## low-density a-InGaZnO4 (ρ = 5.53 g/cm³), Zn atom (bonded to 4 O at 1.90 to 2.00 Å), sample 7, generated by quenching, no defect introduced
r2SCAN results
remark: such values missed their lab check; a learned potential made the glass
nuclear quadrupole coupling constant C_Q of ⁶⁷Zn: 24.1 MHz
η (EFG): 0.27

## amorphous mixed oxide of indium, gallium and zinc in the atomic proportions 5:1:6, Zn atom (bonded to 5 O at 1.97 to 2.34 Å), sample 1, generated by quenching, no defect introduced
LAK on r2SCAN geometries results
remark: such values missed their lab check; a learned potential made the glass
nuclear quadrupole coupling constant C_Q of ⁶⁷Zn: 16.6 MHz

## a-InZnO (In:Zn = 1:1), Zn atom (with a share of the trapped electrons; neighbours O at 1.99, 2.01 and 2.05 Å; nearest metal Zn at 2.64 Å; 1.55 Å from the defect) at an O vacancy (charge 0; the missing O was bonded to 1 In and 3 Zn; nearest metals Zn at 1.5 Å, Zn at 1.7 Å, Zn at 1.7 Å, Zn at 2.7 Å and In at 3.0 Å)
r2SCAN results
remark: such values missed their lab check; a learned potential made the glass; it may ionize in a larger cell; includes a lasting rearrangement of the glass
nuclear quadrupole coupling constant C_Q of ⁶⁷Zn: 5.2 MHz
η (EFG): 0.87

## a-GaZnO (Ga:Zn = 1:2), Zn atom (bonded to 4 O; 3.65 Å from the defect) at an O vacancy holding one H (charge +1; as H on metal; the missing O was bonded to 2 Ga and 1 Zn; nearest metals Ga at 1.8 Å, Zn at 1.9 Å, Zn at 2.5 Å, Ga at 3.2 Å and Zn at 3.6 Å)
r2SCAN results
remark: such values missed their lab check; a learned potential made the glass; includes a lasting rearrangement of the glass
nuclear quadrupole coupling constant C_Q of ⁶⁷Zn: 28.7 MHz
η (EFG): 0.55

## a-InZnO (In:Zn = 1:3), Zn atom (bonded to 5 O at 2.00 to 2.17 Å), sample 1, generated by quenching, no defect introduced
r2SCAN results
remark: such values missed their lab check; a learned potential made the glass
nuclear quadrupole coupling constant C_Q of ⁶⁷Zn: 16.8 MHz
η (EFG): 0.70

## amorphous In-Ga-Zn oxide (In:Ga:Zn = 1:3:6), Zn atom (bonded to 4 O; to 3 O without the defect; 2.91 Å from the defect) at interstitial H (charge -1; as a hydroxyl; nearest metals Zn at 2.4 Å, Zn at 2.4 Å, In at 2.6 Å, Zn at 2.7 Å and Zn at 2.7 Å)
r2SCAN results
remark: such values missed their lab check; a learned potential made the glass; metals trap two of the electrons, and in HSE06 such forms are almost never as stable as charge +1
nuclear quadrupole coupling constant C_Q of ⁶⁷Zn: 23.3 MHz
η (EFG): 0.82

## amorphous mixed oxide of indium, gallium and zinc in the atomic proportions 1:1:2, Zn atom (bonded to 4 O; 3.95 Å from the defect) at an O vacancy (charge 0; the missing O was bonded to 3 In and 1 Zn; nearest metals In at 1.8 Å, Zn at 1.8 Å, In at 2.2 Å, In at 2.9 Å and Zn at 3.7 Å)
r2SCAN results
remark: such values missed their lab check; a learned potential made the glass
nuclear quadrupole coupling constant C_Q of ⁶⁷Zn: 21.3 MHz
η (EFG): 0.79

## amorphous mixed oxide of indium, gallium and zinc in the atomic proportions 4:2:3, Zn atom (bonded to 4 O; 3.75 Å from the defect) at interstitial H (charge +1; as a hydroxyl; nearest metals In at 2.6 Å, In at 2.6 Å, In at 2.7 Å, Ga at 2.8 Å and In at 3.0 Å)
r2SCAN results
remark: such values missed their lab check; a learned potential made the glass
nuclear quadrupole coupling constant C_Q of ⁶⁷Zn: -31.7 MHz
η (EFG): 0.67

## amorphous In-Ga-Zn oxide (In:Ga:Zn = 1:1:4), Zn atom (bonded to 4 O at 1.91 to 2.04 Å) (the lower in coupling of 2 such), defect-free, quenched sample 3
r2SCAN with semicore states results
remark: such values missed their lab check; a learned potential made the glass
nuclear quadrupole coupling constant C_Q of ⁶⁷Zn: 14.3 MHz